Formula  Symmetry  Method  Remark  Transverse speed of sound in a polycrystal [km/s]  Elastic Debye temperature [K]
orthorhombic As1 Ga5 N2 P2  Imm2  PBEsol  -  3.404  442.4
monoclinic La4 P1 Pd1 S1 Se1  P2/m  PET-OMAD-S (machine-learned potential)  -  2.024  227.2
Sc6Zn2Cd3Si  Amm2  MACE-MPA-0 (machine-learned potential)  -  2.317  283.0
rhombohedral Ge1 H3 In3 Sn2 Sr3  R3  PET-OMAD-S+D3(BJ) (machine-learned potential)  -  2.138  253.4
Hf4SiC2  Cmcm  PBEsol  -  3.081  411.7
monoclinic Ca1 Cl2 I4 Rb1 V1  C2  PET-OMat-S (machine-learned potential)  -  0.980  95.33
monoclinic Cu2 Pd2 Pt1  Pm  EAM (force field)  -  1.919  268.9
monoclinic Au3 C6 K2 Na1  C2/m  PET-OMat-S (machine-learned potential)  -  1.855  217.3
monoclinic Al2 Ga1 Ir2 La2  C2/m  r2SCAN  -  2.191  265.3
monoclinic Ge1 Mg2 O6 Si1  C2/m  MACE-MPA-0 (machine-learned potential)  -  4.143  665.2
monoclinic Cd1 Mg3 O6 Zn2  Cm  MACE-MPA-0+D3(BJ) (machine-learned potential)  -  2.787  401.4
Cs2NiCl5  I4mm  PBEsol  -  1.341  140.7
MnV5B8  C2  SevenNet-0 (machine-learned potential)  -  4.268  700.6
hexagonal Co1 Ir5  P-62m  PBEsol  not the ground state  2.628  367.5
Cu9Al2In  Immm  PET-OMat-S (machine-learned potential)  -  2.071  295.6
tetragonal Ba1 I2 Mg1 S2 Sr1  I4mm  MACE-MPA-0 (machine-learned potential)  -  1.995  209.9